DFT results

According to rVV10, PtS2Cl2 (C2/m, No. 12) has a formation energy per atom of -0.5 eV/atom.